Calculations on Sc6Ta3C8Br (P-3m1, no. 164) with DFT-r2SCAN yield a mean atomic volume of 13 A^3/atom.
Calculations on Mg2Pd5Si (Pbam, no. 55) with DFT-r2SCAN yield a mean atomic volume of 15 A^3/atom.
With DFT-r2SCAN, we obtain for Co5Pd10B (I4) a mean atomic volume of 14 A^3/atom.
Calculations on MgNi2Bi (Fm-3m, no. 225) with DFT-r2SCAN yield a mean atomic volume of 16 A^3/atom.
With DFT-r2SCAN, we obtain for Zr2Nb3AlGeSi2 (P21) a mean atomic volume of 17 A^3/atom.
Calculations on Ti3TaAl2 (P-6m2, no. 187) with DFT-r2SCAN yield a mean atomic volume of 17 A^3/atom.
Calculations on La3TaSeS6 (P63, no. 173) with DFT-r2SCAN yield a mean atomic volume of 26 A^3/atom.
With DFT-r2SCAN, we obtain for Mg2Cd14TeS15 (P4/mmm, no. 123) a mean atomic volume of 21 A^3/atom.
With DFT-r2SCAN, we obtain for La3O (I4/mmm, no. 139) (spin polarization neglected) a mean atomic volume of 27 A^3/atom.
With DFT-r2SCAN, we obtain for Be2AlCN (P63/mmc, no. 194) a mean atomic volume of 8 A^3/atom.
With DFT-r2SCAN, we obtain for CrMn5N2 (Cmmm, no. 65) a mean atomic volume of 12 A^3/atom.
Calculations on Sc2HfN (R-3m, no. 166) with DFT-r2SCAN yield a mean atomic volume of 18 A^3/atom.
Calculations on TiCu4Po4 (P-43m, no. 215) with DFT-r2SCAN yield a mean atomic volume of 26 A^3/atom.
Calculations on Bi3Rh3O11 (Pn-3, no. 201) with DFT-r2SCAN yield a mean atomic volume of 12 A^3/atom.
Calculations on Lu2Mg3Pb3 (P63/mcm, no. 193) with DFT-r2SCAN yield a mean atomic volume of 27 A^3/atom.
Calculations on Cs3K3Ge4O (P63mc) with DFT-HSE06 yield a mean atomic volume of 35 A^3/atom.
With DFT-HSE06, we obtain for Zn4O(SeO4)3 (F-43c, no. 219) a mean atomic volume of 24 A^3/atom.
Calculations on Ga4As3P (P-43m, no. 215) with r2SCAN+rVV10 yield a mean atomic volume of 22 A^3/atom.
Calculations on Ba2Bi2O5 (P21/c) with DFT-r2SCAN yield a mean atomic volume of 19 A^3/atom.
With DFT-r2SCAN, we obtain for Sr29La2O32 (Cmmm) a mean atomic volume of 17 A^3/atom.
Calculations on Zr3C2As2 (P-3m1, no. 164) with DFT-r2SCAN yield a mean atomic volume of 16 A^3/atom.
With r2SCANh, we obtain for Sr16PdSn7O32 (P2/m) a mean atomic volume of 15 A^3/atom.
With r2SCAN+rVV10, we obtain for Cs4Zr9N12 (P-1, no. 2) a mean atomic volume of 29 A^3/atom.
With DFT-r2SCAN, we obtain for Cu2ReCl6 (P-3, no. 147) a mean atomic volume of 23 A^3/atom.